Simulation summary

At the PBEsol level, NiSbS4 in P2/m shows a ρ of 4.611 g/cm^3, a mean nearest-neighbour distance of 2.346 Å, a cell parameter a of 5.279 Å, a length of lattice vector b of 3.509 Å, a cell length c of 6.003 Å and a conventional-cell β of 90.03 deg.
At the PBEsol level, GaB3P4 in Amm2 (Imm2 site ordering) shows a ρ of 3.460 g/cm^3, a mean nearest-neighbour distance of 2.014 Å, a cell parameter a of 3.341 Å, a length of lattice vector b of 6.757 Å and a cell length c of 9.611 Å.
At the r2SCAN level, cubic indium germanate (biaxially strained by +1.2% in the (001) plane) shows a ρ of 6.856 g/cm^3, a mean nearest-neighbour distance of 1.958 Å, a minimum first-shell coordination distance d_min of In of 2.124 Å, a longest In–neighbour distance in the first coordination sphere of 2.124 Å and a strain perpendicular to the (001) plane of -0.748 %.
At the PBE level, Ti2NbNiSi8 in Pmm2 shows a ρ of 4.601 g/cm^3, a mean nearest-neighbour distance of 2.481 Å, a cell parameter a of 3.552 Å, a length of lattice vector b of 3.596 Å, a cell length c of 13.34 Å and an average nearest-neighbor distance at the 10-coordinate Ni site of 2.569 Å.
At the PBE level, lithium sulfide in P6_3/mmc shows a ρ of 1.796 g/cm^3, a mean nearest-neighbour distance of 2.476 Å, a cell parameter a of 4.030 Å, a cell length c of 6.040 Å and a d_avg (Li site to first-shell neighbours) of 2.505 Å. Experimentally, Li2S (Fm-3m) has a density of 1.66 g/cm³ (given as specific gravity).
According to PBEsol, AgAuSe in P63/mmc has a ρ of 11.21 g/cm^3, a mean nearest-neighbour distance of 2.740 Å, a cell parameter a of 4.468 Å, a cell length c of 6.576 Å and an average nearest-neighbor distance at the 12-coordinate Ag site of 3.059 Å.
At the PBEsol level, InGa3Al3As7 in Cm shows a ρ of 4.686 g/cm^3, a mean nearest-neighbour distance of 2.464 Å, a cell parameter a of 13.43 Å, a length of lattice vector b of 4.052 Å, a cell length c of 12.16 Å and a conventional-cell β of 95.78 deg.
According to PBEsol, YSc3Sb4 in R-3m has a ρ of 5.784 g/cm^3, a mean nearest-neighbour distance of 2.926 Å, a cell parameter a of 4.165 Å, a cell length c of 40.74 Å and an average nearest-neighbor distance at the 6-coordinate Sb site of 2.945 Å.
According to PBEsol, WSeO6 in Fm-3m has a ρ of 6.149 g/cm^3, a mean nearest-neighbour distance of 1.776 Å, a cell parameter a of 7.291 Å and an average nearest-neighbor distance at the 5-coordinate Se site of 1.761 Å.
According to PBEsol, Y3GaN4 in P3m1 has a ρ of 5.099 g/cm^3, a mean nearest-neighbour distance of 2.147 Å, a cell parameter a of 3.768 Å, a cell length c of 20.80 Å and an average nearest-neighbor distance at the 4-coordinate Y site of 2.236 Å.
At the rev-vdW-DF2 level, ZnSn3O4 in P4mm shows a ρ of 5.700 g/cm^3, a mean nearest-neighbour distance of 2.157 Å, a cell parameter a of 3.869 Å, a cell length c of 9.450 Å and an average nearest-neighbor distance at the 4-coordinate Zn site of 2.007 Å.
According to rev-vdW-DF2, HfPtTe4 in P2/m has a ρ of 8.634 g/cm^3, a mean nearest-neighbour distance of 2.775 Å, a cell parameter a of 6.308 Å, a length of lattice vector b of 4.016 Å, a cell length c of 6.713 Å and a conventional-cell β of 91.50 deg.
At the PBE level, MnFe3Pd2Co2 in P4mm shows a ρ of 8.887 g/cm^3, a mean nearest-neighbour distance of 2.543 Å, a cell parameter a of 2.811 Å, a cell length c of 13.08 Å and an average nearest-neighbor distance at the 12-coordinate Co site of 2.581 Å.
According to PBE, MgSn4SeTe4 in I4mm has a ρ of 5.854 g/cm^3, a mean nearest-neighbour distance of 3.034 Å, a cell parameter a of 4.448 Å, a cell length c of 31.21 Å and an average nearest-neighbor distance at the 6-coordinate Mg site of 3.091 Å.
At the PBE level, aluminum tantalate in Cmc2_1 shows a ρ of 6.142 g/cm^3, a mean nearest-neighbour distance of 1.851 Å, a cell parameter a of 3.635 Å, a length of lattice vector b of 16.12 Å, a cell length c of 5.018 Å and an average nearest-neighbor distance at the 7-coordinate Al site of 2.237 Å. When AlTaO4 (alumotantite, Pbcn) is measured, the density is 7.47 g/cm³.
At the r2SCAN level, RuGa in Pnma shows a ρ of 9.648 g/cm^3, a mean nearest-neighbour distance of 2.519 Å, a cell parameter a of 6.077 Å, a length of lattice vector b of 2.980 Å, a cell length c of 6.494 Å and an average nearest-neighbor distance at the 10-coordinate Ru site of 2.679 Å.
According to PBEsol, BaPbTi2O6 in P4/mmm has a ρ of 7.207 g/cm^3, a mean nearest-neighbour distance of 2.132 Å, a cell parameter a of 3.956 Å, a cell length c of 7.896 Å and an average nearest-neighbor distance at the 12-coordinate Pb site of 2.780 Å.
According to PBE, InGaNAs in Pmm2 has a ρ of 5.843 g/cm^3, a mean nearest-neighbour distance of 2.206 Å, a cell parameter a of 3.565 Å, a length of lattice vector b of 3.909 Å, a cell length c of 5.576 Å and an average nearest-neighbor distance at the 4-coordinate N site of 2.158 Å.
At the PBEsol level, HfSi2N4 in Cc shows a ρ of 6.461 g/cm^3, a mean nearest-neighbour distance of 1.767 Å, a cell parameter a of 6.218 Å, a length of lattice vector b of 9.615 Å, a cell length c of 5.697 Å and a conventional-cell β of 118.7 deg.
At the LDA level, RuPt2NiSi2 in R-3m (at a pressure of 10 GPa) shows a ρ of 13.31 g/cm^3, a mean nearest-neighbour distance of 2.437 Å, a minimum first-shell coordination distance d_min of Ni of 2.328 Å, a longest Ni–neighbour distance in the first coordination sphere of 2.328 Å and a dilatation ΔV/V of -11.82 %.
According to r2SCAN, copper(I) sulfide in Pn-3m (biaxially strained by +3% in the (001) plane) has a ρ of 4.479 g/cm^3, a mean nearest-neighbour distance of 2.128 Å, a minimum first-shell coordination distance d_min of S of 2.128 Å, a longest S–neighbour distance in the first coordination sphere of 2.128 Å and a strain perpendicular to the (001) plane of -5.934 %. Experimentally, unstrained Cu2S (chalcocite, P21/c) has a density of 5.6 g/cm³ (293 K).
At the PBE level, fcc titanium shows a ρ of 4.573 g/cm^3, a mean nearest-neighbour distance of 2.908 Å, a cell parameter a of 4.112 Å and an average nearest-neighbor distance at the 12-coordinate Ti site of 2.908 Å. In the lab, Ti (fcc, Fm-3m) shows a = 4.02 Å (film, nanostructure, nanocrystalline, initial growth stage, ion-beam sputtered). In the lab, Ti (hexagonal, P63/mmc) shows a density of 4.54 g/cm³.
According to PBE, Zr3Co2Ni2Si5 in Pmm2 has a ρ of 5.707 g/cm^3, a mean nearest-neighbour distance of 2.434 Å, a cell parameter a of 4.017 Å, a length of lattice vector b of 4.028 Å, a cell length c of 11.68 Å and an average nearest-neighbor distance at the 10-coordinate Zr site of 2.752 Å.
According to PBE, NaLiLa2Se4 in P4/mmm has a ρ of 4.708 g/cm^3, a mean nearest-neighbour distance of 2.930 Å, a cell parameter a of 6.126 Å, a cell length c of 5.860 Å and an average nearest-neighbor distance at the 6-coordinate La site of 3.019 Å.